compound, symmetry, case, functional, mean electron effective mass [electron masses]
rhombohedral ordered Sn0.2Si0.8C, "R3m, #160", applied [1-100]–[0001] shear of +2.25%, LAK, 0.41
trigonal Al5InN6, "P31m, #157", -, DFT-PBEsol, 0.28
Hf2SiN4, I-42d, +2.4% biaxial strain in the (001) plane, DFT-PBE, 0.62
SrMg2PAs, P4mm, -, RPBE, 0.32